Calculated properties

formula  space group  theory  energy relative to the Fd-3m structure [meV/atom]
inverse spinel magnesium orthostannate  Imma  PET-OMAD-S+D3(BJ) (machine-learned potential)  -23.50
MgAl2O4  R3m  PET-OMAD-S (machine-learned potential)  51.25